Computed values

Calculations on a neutral Re-on-Sc antisite (next to 12 Re, 1 Sc and 3 U) in Sc3URe8 (space group P3m1) (36-atom cell, from the pure elements) with LDA (remark: doubtful: it includes the strain energy of another functional's geometry) yield a ΔE_f of 2.16 eV.
Calculations on a neutral In-on-Ga antisite (InGa) (site 3 of 4) in monoclinic Ga₄InNAs₄ (space group Cm, #8) (30-atom simulation cell, with respect to the elemental phases) with PBEsol yield a ΔE_f of 0.53 eV.
With PET-MAD-S 1.6 (machine-learned potential), we obtain for a neutral Cu vacancy (VCu) (next to 3 Bi, 2 Cu and 3 Sn) in trigonal BiSn₅Cu₄Au₂ (space group P3m1, #156) (36-atom simulation cell, with respect to the elemental phases) a ΔE_f of 0.30 eV.
With HSE06, we obtain for a neutral Nb-on-Mo antisite (NbMo) in tetragonal MoNb₂Si₂ (space group P4/mbm, #127) (30-atom simulation cell, with respect to the elemental phases) (remark: doubtful: it includes the strain energy of another functional's geometry) a ΔE_f of -0.65 eV.
With SCAN, we obtain for a neutral Cd interstitial in CdZn2Se3 (space group I-4m2) (30-atom cell, from the pure elements) (remark: doubtful: it includes the strain energy of another functional's geometry) a ΔE_f of 2.68 eV.
With AM05, we obtain for a neutral Ge vacancy (next to 1 Si and 3 Sn) in Si7Ge2Sn5 (space group Cm) (42-atom cell, from the pure elements) (remark: doubtful: it includes the strain energy of another functional's geometry) a ΔE_f of 1.43 eV.
Calculations on a neutral Sr interstitial in Sr2IrZn (space group R3m) (28-atom cell, from the pure elements) with LDA (remark: doubtful: it includes the strain energy of another functional's geometry) yield a ΔE_f of 1.17 eV.
Calculations on a neutral Ni vacancy (VNi) in orthorhombic NiBa₄ (space group Fdd2, #43) (30-atom simulation cell, Ni-rich chemical potentials) with r2SCAN+rVV10 (remark: doubtful: it includes the strain energy of another functional's geometry) yield a ΔE_f of -0.20 eV.
Calculations on a neutral Ir vacancy (VIr) (4-fold site) in tetragonal Ir₃MnLa₂Si₄ (space group P-4m2, #115) (30-atom simulation cell, with respect to the elemental phases) with MS1 (remark: doubtful: it includes the strain energy of another functional's geometry) yield a ΔE_f of 2.31 eV.
With TM, we obtain for a neutral vanadium-on-Ge antisite in orthorhombic VTi₂Si₂Ge (space group Cmmm, #65) (36-atom simulation cell, with respect to the elemental phases) (remark: doubtful: it includes the strain energy of another functional's geometry) a ΔE_f of 0.87 eV.
With MACE-MPA-0 (machine-learned potential), we obtain for a neutral Ni vacancy (VNi) (site 2 of 4) in tetragonal Zn₂Ni₉Sb (space group P4/mmm, #123) (48-atom simulation cell, with respect to the elemental phases) a ΔE_f of 1.21 eV.
Calculations on a neutral Zn vacancy (site 4 of 4) in Cd3Zn4S7 (space group Cm) (28-atom cell, from the pure elements) with PET-OMat-S (machine-learned potential) yield a ΔE_f of 4.08 eV.
Calculations on a neutral P vacancy (VP) in monoclinic KBPO₄F (space group Cc, #9) (48-atom simulation cell, with respect to the elemental phases) with TM (remark: doubtful: it includes the strain energy of another functional's geometry) yield a ΔE_f of 11.32 eV.
With MACE-MPA-0 (machine-learned potential), we obtain for a neutral Ni-on-Zn antisite (NiZn) (site 5 of 5) in tetragonal Zn₇NiY₂ (space group P-4m2, #115) (30-atom simulation cell, with respect to the elemental phases) a ΔE_f of 0.02 eV.
Calculations on a neutral Cr vacancy (VCr) in hexagonal Ir₃Cr (space group P6₃/mmc, #194) (24-atom simulation cell, Ir-rich chemical potentials) with PET-OMat-S (machine-learned potential) yield a ΔE_f of 1.43 eV.
With PBEsol, we obtain for a neutral Zr vacancy in ZrAu6Ag (space group C2/m) (32-atom cell, from the pure elements) a ΔE_f of 2.93 eV.
Calculations on a neutral Sn vacancy (VSn) (8-fold site) in tetragonal Sn₂HfSiO₈ (space group I-4m2, #119) (48-atom simulation cell, with respect to the elemental phases) with r2SCAN-L (remark: doubtful: it includes the strain energy of another functional's geometry) yield a ΔE_f of 11.23 eV.
Calculations on neutral Li at an interstitial site (Liᵢ) in orthorhombic InScN₂ (space group Pmmm, #47) (24-atom simulation cell, with respect to the elemental phases) with r²SCAN yield a ΔE_f of 2.59 eV.
Calculations on a neutral Ni vacancy (VNi) (site 1 of 2) in orthorhombic Ni₂PtMo (space group Pnma, #62) (32-atom simulation cell, with respect to the elemental phases) with PBEsol yield a ΔE_f of 1.69 eV.
Calculations on a neutral Ta vacancy (VTa) (8-fold site) in tetragonal Al₂IrRu₃Ta₂ (space group P4mm, #99) (32-atom simulation cell, with respect to the elemental phases) with SOGGA11 (remark: doubtful: it includes the strain energy of another functional's geometry) yield a ΔE_f of 2.56 eV.
Calculations on a neutral Al vacancy (VAl) in tetragonal AlZnIr₂Mn₂Ti₂ (space group P-4m2, #115) (32-atom simulation cell, with respect to the elemental phases) with r2SCAN+rVV10 (remark: doubtful: it includes the strain energy of another functional's geometry) yield a ΔE_f of 2.67 eV.
Calculations on a neutral Zn vacancy (VZn) (8-fold site) in hexagonal Zn₄Mg₆Ba (space group P-6m2, #187) (33-atom simulation cell, with respect to the elemental phases) with PET-OMAD-S (machine-learned potential) yield a ΔE_f of 0.91 eV.
With PET-OMat-S (machine-learned potential), we obtain for a neutral Ga vacancy (VGa) in monoclinic GaScN₂ (space group C2/m, #12) (32-atom simulation cell, with respect to the elemental phases) a ΔE_f of 4.46 eV.
Calculations on a neutral As-on-Sb antisite (site 3 of 3) in Ga6AlAs4Sb3 (space group P1) (28-atom cell, from the pure elements) with PBEsol yield a ΔE_f of -0.37 eV.